Compound & Case & Method & Spin population summed over all Al atoms [electrons] & Spin population summed over all N atoms [electrons] & Spin population summed over all V atoms [electrons] \\
\hline
wurtzite aluminium nitride & vanadium-on-aluminum substitution, charge state -1, total spin 3/2, approximate point group C1 & DD-PBE0 on HSE06 geometries & 0.18 & 0.26 & 2.56 \\